{"compound": "ordered MoS1.5Te0.5", "space_group": "#8", "system": "2D form, number of layers: 1", "method": "r2SCAN+D3(BJ)", "electron effective mass m* [m0]": 0.49}